Calculated properties

EAM (force field) predicts that Fe4 Ni7 Pd1 [P-1] (remark: without LO-TO splitting) has a highest zone-center phonon frequency of 293 cm-1. r²SCAN gives Ni1 Pt8(100) surface [I4/mmm] (12.3-Å-thick slab) a net magnetic moment of 0.33 μB/atom. r²SCAN gives the point defect N_O in Cd1 Cu2 O4 [I4_1/a] (1 in every 16 substituted) a net spin moment of the cell of 1 μB and a largest spin moment on one atom of 0.656 μB. PET-OMat-S (machine-learned potential) predicts that the point defect Pt_Ag[0] in Ag3 Pd2 Pt1 [P-3m1] (36-atom simulation cell, with respect to the elemental phases) has a formation energy of 0.17 eV. DD-PBE0 predicts that CdSnP2 chalcopyrite has a theoretical widest gap near the Fermi level of 0.966 eV and a theoretical gap between filled and empty levels of 0.966 eV. Experiment gives CdSnP2 (I-42d) a band gap of 1.17 eV (chalcopyrite). r2SCAN+SOC predicts that W substituting for Mo in MoRu5 [Amm2] (1 in 6) (remark: doubtful: it includes the strain energy of another functional's geometry) has a substitution energy of 0.06 eV. PET-OMAD-S (machine-learned potential) predicts that LaCu2P2 [P-3m1] has a bulk modulus of 99 GPa. PET-OMat-S+D3(BJ) (machine-learned potential) gives Al2 As3 In3 P2 [Imm2] an elastic Debye temperature of 303.3 K. PET-OMat-S+D3(BJ) (machine-learned potential) predicts that the point defect P_Se (site 3 of 4) in Hf3 Se8 Ti1 [P-3m1] (1 in every 24 substituted) has a substitution energy of 1.52 eV. DFT-LDA predicts that F6 Na1 Rh1(001) surface [Fm-3m] (12.5-Å-thick slab) (remark: doubtful: it includes the strain energy of another functional's geometry) has a surface energy of 0.25 J/m2. GGA-PBEsol gives the point defect V_Cd[0] (next to 1 S and 3 Se) in Cd2 S3 Se2 Zn3 [Cm] (30 atoms per supercell) (remark: doubtful) a net spin moment of the cell of 0.180 μB and a largest spin moment on one atom of 0.024 μB. GGA-PBEsol predicts that the point defect Sc_Y[0] in La3 Sc1 Te6 Y2 [C2/m] (36 atoms per supercell) has a density of states within about 0.4 eV of the Fermi level of 0.677 states/eV per atom. GGA-PBEsol gives a neutral Co vacancy in a sheet of CoTeI (36-atom cell) (remark: doubtful) an ionization energy of 4.69 eV. DFT-LDA gives Li1 Rh4 Sn7 [P1] (middle pair) a density of states within about 0.4 eV of the Fermi level of 0.457 states/eV per atom. HISS predicts that O12 Re1 Sc6(11-20) surface [R-3] (9.2-Å-thick slab) has an electron affinity of 1.74 eV. HSE gives Ca1 La1 Si2 [Cmcm] a density of states within about 0.2 eV of the Fermi level of 0.404 states/eV per atom. HSE predicts that the point defect Zn_Ca[0] (9-fold site) in Ca3 Ni2 Sb4 Zn2 [P-3m1] (33-atom simulation cell, with respect to the elemental phases) (remark: doubtful: it includes the strain energy of another functional's geometry) has a formation energy of 2.59 eV. BEEF-vdW predicts that a sheet of CoO2 has a density of states within about 0.4 eV of the Fermi level of 0.754 states/eV per atom, a spin polarisation near the Fermi level of -67.32 % and a largest spin moment on one atom of 0.746 μB. r2SCAN+SOC predicts that the point defect In_Sn in Bi2 Sn1 Y4 [I-42d] (1 in every 4 substituted) (remark: doubtful: it includes the strain energy of another functional's geometry) has a substitution energy of 0.64 eV. r²SCAN gives Ag2 Pt3 [I4/mmm] a formation energy of 0.00 eV/atom. r2SCAN+rVV10 gives the point defect V_Ni[0] (5-fold site) in Ni2 Sb2 Sr1 [P4/nmm] (30 atoms per supercell) a density of states within about 0.4 eV of the Fermi level of 0.550 states/eV per atom. PBEsol+DMFT predicts that the point defect Fe_Pt in Cu3 Pt1 [Pm-3m] (1 in every 8 substituted) has a largest lasting moment of a d shell in the paramagnet of 2.612 μB and a largest instantaneous moment of a d shell of 2.743 μB. AM05 gives Cu2 K3 Na1 P2 [Pm] a theoretical widest gap near the Fermi level of 0.928 eV and a theoretical gap between filled and empty levels of 0.928 eV. HSE gives Ba1 Ge1 P2(110) surface [I-42d] (10.2-Å-thick slab) an electron affinity of 2.71 eV. MVS predicts that As2 In1 Sr2(100) surface [Cmc2_1] (4.3-Å-thick slab) has a density of states within about 0.2 eV of the Fermi level of 0.939 states/eV per atom. mBEEF gives Ag1 Ca1 La1 Mg1 [P4mm] a density of states within about 0.2 eV of the Fermi level of 0.781 states/eV per atom and a mean Fermi velocity of 3.501 10⁵ m/s. GGA-PBEsol predicts that B1 Br1 Mg2 N2(010) surface [C2/c] (9.9-Å-thick slab) has a surface energy of 0.85 J/m2. r²SCAN gives Ba3 Ga2 Pd2(010) surface [Immm] (9.8-Å-thick slab) a mean distance to the nearest neighbour of 2.815 Å, a distance between the film's outermost nuclei of 8.102 Å and a shortest distance between two atoms of 2.495 Å. HSEsol gives Co1 Y2 Zn1(110) surface [P4/mmm] (9.6-Å-thick slab) (remark: doubtful: it includes the strain energy of another functional's geometry) a surface energy of 1.42 J/m2. r²SCAN predicts that Ca2 Ni3 Pt1 [R-3m] has a density of states within about 0.4 eV of the Fermi level of 0.729 states/eV per atom. HSE03+SOC predicts that C1 F2 Y2(11-20) surface [P-3m1] (7.3-Å-thick slab) has a theoretical smallest direct gap of 1.712 eV. r2SCAN+rVV10 predicts that Ge4 S1 Se3 [P2_1/m] (remark: without LO-TO splitting) has a highest zone-center phonon frequency of 303 cm-1.